Calculated properties

compound & symmetry & theory & remark & top zone-centre optical mode [1/cm] \\
\hline
Ca3N2 & C2/m & r2SCAN & without LO-TO splitting & 542 \\